Calculated properties

* MgCdHg2Se4 [I-42m], +0.8% uniaxial strain along [100]: GW (G0W0 from r2SCAN) computed band-gap energy 1.1 eV